formula	system	method	remark	result
bare W(110) surface	reaction HfCl4 → HfCl3* + Cl* at a full inhibitor layer of butylamine (bound by BuNH2 → C4H10N* + ½ H2; 6.1 per nm²), A = 1.48 nm², P = 10 Pa	transition-state theory on rev-vdW-DF2//r2SCAN+rVV10	not checked against measurements; a higher saddle may lie on the way; from a constrained structure, not a true saddle; the top may be a constrained point on the way into the layer; with estimated vibrations	Arrhenius activation energy of the reaction from the adsorbed state (250 °C) 3.46 eV; log10 of the rate constant of the reaction from the adsorbed state in s⁻¹ (250 °C) -21.6; log10 of the reverse rate constant in s⁻¹ (250 °C) 0.0; log10 of the forward rate per site in s⁻¹, ignoring the reverse reaction (250 °C) -32.2
bare Ru(0001) surface	reaction Ru(dmbd)(CO)3 → C9H9O3Ru* + H* (by C-H scission; Ru(dmbd)(CO)3 = tricarbonyl(2,3-dimethylbutadiene)ruthenium) at a full inhibitor layer of acetic acid (bound by AcOH → C2H3O2* + ½ H2; 7.6 per nm²), less one molecule per cell,, A = 1.57 nm², P = 10 Pa	transition-state theory on r2SCAN+rVV10	not checked against measurements; with estimated vibrations	Arrhenius activation energy of the reaction from the adsorbed state (250 °C) 1.98 eV; log10 of the prefactor of the reaction from the adsorbed state in s⁻¹ (250 °C) 11.7; log10 of the rate constant of the reaction from the adsorbed state in s⁻¹ (250 °C) -7.3; log10 of the reaction probability per collision (250 °C) -21.7
amorphous Ta2O5 with 4.7 OH/nm²	reaction OH* + BuPO3H2 → O2P(OH)Bu* + H2O (BuPO3H2 = butylphosphonic acid), A = 1.27 nm², P = 10 Pa	transition-state theory on rev-vdW-DF2//r2SCAN+rVV10	this method missed its lab check on sticking probabilities; a higher saddle may lie on the way; a lower path may exist; one patch of a glass that a learned potential made; the slab has a lower form; with estimated vibrations	Arrhenius activation energy of the reaction from the adsorbed state (250 °C) 0.17 eV; log10 of the rate constant of the reaction from the adsorbed state in s⁻¹ (250 °C) 11.9; log10 of the reverse rate constant in s⁻¹ (250 °C) 12.5; log10 of the reaction probability per collision (250 °C) 0.0
pristine (100) surface of TiN	reaction Ru(EtCp)2 → C14H17Ru* + H* (by C-H scission, on the surface's metal atoms; Ru(EtCp)2 = bis(ethylcyclopentadienyl)ruthenium) at a full inhibitor layer of aniline (bound by aniline → C6H6N* + ½ H2; 4.5 per nm²), A = 1.78 nm², P = 10 Pa	transition-state theory on rev-vdW-DF2//r2SCAN+rVV10	not checked against measurements; from a constrained structure, not a true saddle; with estimated vibrations	Arrhenius activation energy of the reaction from the adsorbed state (250 °C) 2.91 eV; log10 of the rate constant of the reaction from the adsorbed state in s⁻¹ (250 °C) -14.5; log10 of the reaction probability per collision (250 °C) -29.1